| compound | space group | system | method | remark | result |
|---|---|---|---|---|---|
| hexagonal YSi2 | - | DFT-r2SCAN optimised crystal structure | r2SCAN + Boltzmann transport with a constant relaxation time | this method missed its lab check on Hall coefficients for a constant mean free path; the lattice has imaginary phonons at 295 K in one or more functionals; the mean Hall coefficient's sign depends on the scattering that is assumed | ordinary low-field Hall coefficient RH for B ∥ a at 295 K (negative for electrons) -0.769 ×10⁻¹⁰ m³/C; normal Hall coefficient at 295 K in a weak magnetic field parallel to c (negative for n-type conduction) 0.462 ×10⁻¹⁰ m³/C; directionally averaged low-field Hall coefficient R0 at T = 295 K -0.359 ×10⁻¹⁰ m³/C |
| LaOs4Sb12 | Im-3 | r2SCAN structure | r2SCAN + spin-orbit coupling + Boltzmann transport with a constant mean free path | the same calculation in r2SCAN missed its lab check | ordinary Hall coefficient for ωcτ ≪ 1 at 295 K (RH < 0 for electrons) 21.5 ×10⁻¹⁰ m³/C |
| Zr2CS MAX phase | - | DFT-r2SCAN optimised crystal structure | r2SCAN + spin-orbit coupling + Boltzmann transport with a constant relaxation time | the same calculation in r2SCAN missed its lab check on Hall coefficients for a constant mean free path; so anisotropic that a polycrystal's value can lie far from the mean | ordinary low-field Hall coefficient RH for B ∥ a at 295 K (negative for electrons) -24.9 ×10⁻¹⁰ m³/C; normal Hall coefficient at 295 K in a weak magnetic field parallel to c (negative for n-type conduction) -8.88 ×10⁻¹⁰ m³/C; directionally averaged low-field Hall coefficient R0 at T = 295 K -19.6 ×10⁻¹⁰ m³/C |
| antiperovskite InSc3N | Pm-3m, No. 221 | DFT-r2SCAN optimised crystal structure | HSE06 + Boltzmann transport with a constant mean free path | the same calculation in r2SCAN missed its lab check | ordinary Hall coefficient for ωcτ ≪ 1 at 295 K (RH < 0 for electrons) -3.99 ×10⁻¹⁰ m³/C |
| IrNb | Pmma, No. 51 | relaxed using the r2SCAN functional, b the shortest axis and a the longest | PBEsol + Boltzmann transport with a constant mean free path | the same calculation in r2SCAN missed its lab check | ordinary low-field Hall coefficient RH for B ∥ a at 295 K (negative for electrons) 0.073 ×10⁻¹⁰ m³/C; ordinary Hall coefficient R0 at 295 K in a weak field parallel to b (negative for electron-like carriers) 1.51 ×10⁻¹⁰ m³/C; normal Hall coefficient at 295 K in a weak magnetic field parallel to c (negative for n-type conduction) 0.846 ×10⁻¹⁰ m³/C; directionally averaged low-field Hall coefficient R0 at T = 295 K 0.809 ×10⁻¹⁰ m³/C |
| CsCl-type HgCa | - | - | r2SCAN + Boltzmann transport with electron-phonon scattering | this method missed its lab check on Hall coefficients for a constant mean free path; may not be converged | ordinary Hall coefficient for ωcτ ≪ 1 at 295 K (RH < 0 for electrons) 0.069 ×10⁻¹⁰ m³/C; phonon-limited Hall mobility μH at 295 K 0.66 cm²/(V s) |
| Ni3Li5N3 | P-62m, No. 189 | DFT-r2SCAN optimised crystal structure | r2SCAN + Boltzmann transport with a constant mean free path | this method missed its lab check; a component's sign depends on the scattering that is assumed; so anisotropic that a polycrystal's value can lie far from the mean; numerically unsure, as it hardly conducts in one direction | ordinary low-field Hall coefficient RH for B ∥ a at 295 K (negative for electrons) 0.100 ×10⁻¹⁰ m³/C; normal Hall coefficient at 295 K in a weak magnetic field parallel to c (negative for n-type conduction) -16.3 ×10⁻¹⁰ m³/C; directionally averaged low-field Hall coefficient R0 at T = 295 K -5.38 ×10⁻¹⁰ m³/C |
| La2Ni3 | Cmce | r2SCAN structure, axes a < c < b | r2SCAN + Boltzmann transport with a constant mean free path | this method missed its lab check; the mean Hall coefficient's sign depends on the scattering that is assumed; the bands' parts of the mean Hall coefficient nearly cancel, so unequal scattering could change even its sign | ordinary low-field Hall coefficient RH for B ∥ a at 295 K (negative for electrons) -0.643 ×10⁻¹⁰ m³/C; ordinary Hall coefficient R0 at 295 K in a weak field parallel to b (negative for electron-like carriers) 1.62 ×10⁻¹⁰ m³/C; normal Hall coefficient at 295 K in a weak magnetic field parallel to c (negative for n-type conduction) -3.24 ×10⁻¹⁰ m³/C; directionally averaged low-field Hall coefficient R0 at T = 295 K -0.755 ×10⁻¹⁰ m³/C |
| Sn4IrLi | I4/mcm, No. 140 | DFT-r2SCAN optimised crystal structure | HSE06 + Boltzmann transport with a constant mean free path | the same calculation in r2SCAN missed its lab check; the mean Hall coefficient's sign depends on the scattering that is assumed; so anisotropic that a polycrystal's value can lie far from the mean | ordinary low-field Hall coefficient RH for B ∥ a at 295 K (negative for electrons) -8.68 ×10⁻¹⁰ m³/C; normal Hall coefficient at 295 K in a weak magnetic field parallel to c (negative for n-type conduction) -21.9 ×10⁻¹⁰ m³/C; directionally averaged low-field Hall coefficient R0 at T = 295 K -13.1 ×10⁻¹⁰ m³/C |
| PtLuP | P-6m2, No. 187 | DFT-r2SCAN optimised crystal structure | PBEsol + Boltzmann transport with a constant relaxation time | the same calculation in r2SCAN missed its lab check on Hall coefficients for a constant mean free path; the lattice has imaginary phonons at 295 K in one or more functionals; a component's sign depends on the scattering that is assumed | ordinary low-field Hall coefficient RH for B ∥ a at 295 K (negative for electrons) 0.423 ×10⁻¹⁰ m³/C; normal Hall coefficient at 295 K in a weak magnetic field parallel to c (negative for n-type conduction) 11.7 ×10⁻¹⁰ m³/C; directionally averaged low-field Hall coefficient R0 at T = 295 K 4.19 ×10⁻¹⁰ m³/C |
| TaRuB | Pmma | r2SCAN structure, axes b < c < a | HSE06 + Boltzmann transport with a constant mean free path | the same calculation in r2SCAN missed its lab check; a component's sign depends on the scattering that is assumed; so anisotropic that a polycrystal's value can lie far from the mean | ordinary low-field Hall coefficient RH for B ∥ a at 295 K (negative for electrons) -2.68 ×10⁻¹⁰ m³/C; ordinary Hall coefficient R0 at 295 K in a weak field parallel to b (negative for electron-like carriers) -2.91 ×10⁻¹⁰ m³/C; normal Hall coefficient at 295 K in a weak magnetic field parallel to c (negative for n-type conduction) -2.44 ×10⁻¹⁰ m³/C; directionally averaged low-field Hall coefficient R0 at T = 295 K -2.67 ×10⁻¹⁰ m³/C |
| CaCu5-type Cu5Sr | - | DFT-r2SCAN optimised crystal structure | r2SCAN + spin-orbit coupling + Boltzmann transport with a constant relaxation time | the same calculation in r2SCAN missed its lab check on Hall coefficients for a constant mean free path; a component's sign depends on the scattering that is assumed | ordinary low-field Hall coefficient RH for B ∥ a at 295 K (negative for electrons) 0.192 ×10⁻¹⁰ m³/C; normal Hall coefficient at 295 K in a weak magnetic field parallel to c (negative for n-type conduction) -2.97 ×10⁻¹⁰ m³/C; directionally averaged low-field Hall coefficient R0 at T = 295 K -0.862 ×10⁻¹⁰ m³/C |